Simulation summary

Task: estimate the r²SCAN result for MgCd3O4 (Cmmm).
Answer: isochoric specific heat at 298 K 0.405 J/(g K)

Task: estimate the r2SCAN+rVV10 result for PdTe₂O₅ (#15).
Answer: isochoric specific heat at 298 K 0.356 J/(g K)

Task: estimate the r²SCAN result for Cu2MgSiS4 (I-42m).
Answer: isochoric specific heat at 298 K 0.563 J/(g K)

Task: estimate the r²SCAN result for ZnPdF6 (R-3).
Answer: isochoric specific heat at 298 K 0.571 J/(g K)

Task: estimate the r²SCAN result for Hf₂FePtSb₂ (#122).
Answer: isochoric specific heat at 298 K 0.167 J/(g K)

Q: What does r2SCAN+U give for KCr(C₂O₄)₂·2H₂O (#12)?
A: The isochoric specific heat at 298 K is 0.888 J/(g K).

Q: What does r2SCAN+U+rVV10 give for Fe(H₂PO₄)₂·2H₂O (#14)?
A: The isochoric specific heat at 298 K is 0.898 J/(g K).

Task: estimate the r²SCAN result for KIn(TeO₃)₂ (#62).
Answer: isochoric specific heat at 298 K 0.395 J/(g K)

Task: estimate the r²SCAN result for PdAlCr₄S₈ (#119).
Answer: isochoric specific heat at 298 K 0.509 J/(g K)

Q: What does r²SCAN give for Ba₄Ga₂O₇ (#14)?
A: The isochoric specific heat at 298 K is 0.344 J/(g K).

Task: estimate the r2SCAN+rVV10 result for Tl6SBr4 (P4/mnc).
Answer: isochoric specific heat at 298 K 0.172 J/(g K)

Q: What does r²SCAN give for KAlAs₂O₇ (#2)?
A: The isochoric specific heat at 298 K is 0.595 J/(g K).

Task: estimate the r²SCAN result for CsNa2Cl3·2H2O (C2/c).
Answer: isochoric specific heat at 298 K 0.675 J/(g K)

Task: estimate the r²SCAN result for Li₄PbSnO₆ (#5).
Answer: isochoric specific heat at 298 K 0.534 J/(g K)

Q: What does r²SCAN give for Li₂ZnGeS₄ (#7)?
A: The isochoric specific heat at 298 K is 0.618 J/(g K).

Task: estimate the r²SCAN result for Sn₅O₂(PO₄)₂ (#2).
Answer: isochoric specific heat at 298 K 0.383 J/(g K)